Computed values

[r2SCAN meta-GGA] monoclinic TbO(OH): Bader volume averaged over Tb sites = 13.9 Å³, Bader volume averaged over O sites = 14.2 Å³, Bader volume averaged over H sites = 2.6 Å³
[r2SCAN meta-GGA] Hf2PdPt (Amm2): Fermi-level DOS including spin-orbit effects = 0.50 per eV per atom
[r2SCAN meta-GGA] Y2CuAl2 intermetallic (C2/m): C46 = 0.1 GPa
[r2SCAN meta-GGA] InGaSn intermetallic (I4mm): indium 5s occupation number per atom = 1.3, band center ε_5s − EF of occupied In states = -4.45 eV, indium 5p occupation number per atom = 1.6, band center ε_5p − EF of occupied In states = -4.10 eV, gallium 4s occupation number per atom = 1.4, band center ε_4s − EF of occupied Ga states = -5.15 eV
[r2SCAN meta-GGA] AgMgHg2F8 (silver magnesium mercury fluoride) (P-1): Mg–F nearest-neighbor distance = 1.97 angstrom, Ag–F nearest-neighbor distance = 2.09 angstrom, Hg–F nearest-neighbor distance = 2.25 angstrom
[r2SCAN meta-GGA] K3CaHg2F9 (potassium calcium mercury fluoride) (P-3m1): cell volume per atom = 18.1 Å³ per atom
[r2SCAN meta-GGA] ZrFePd6 intermetallic (P4/mmm): reflectance at a wavelength of 450 nm = 64 %, reflectance at a wavelength of 550 nm = 62 %, reflectance at a wavelength of 633 nm = 57 %, reflectance at a wavelength of 650 nm = 56 %
[r²SCAN shifted to the HSE06 gap] Ba2Mg12Sn7 intermetallic (P-3): refractive index perpendicular to the c axis at 589 nm = 5.06, index of refraction for c-polarized light (589 nm) = 5.49
[r2SCAN meta-GGA] Ba2In2Si3O10S (Pca21): ΔE_hull = 0.0 meV/atom, cohesive energy = 5.76 eV atom⁻¹, density = 4.80 g/cm3 [expt.: Ba2In2Si3O10S (orthorhombic): density 4.837 g/cm³ (X-ray density)]
[r2SCAN meta-GGA] SrSn2 intermetallic (P63mc): ε′(633 nm) = 21, ε″(633 nm) = 17
[r²SCAN+rVV10] Sr2InSbSe5 (Cmc21): In–Se nearest-neighbor distance = 2.54 angstrom, Sb–Se nearest-neighbor distance = 2.63 angstrom, Sr–Se nearest-neighbor distance = 3.14 angstrom
[r2SCAN meta-GGA] Ti2Ni2Al (P4/mbm): cell volume per atom = 13.8 Å³ per atom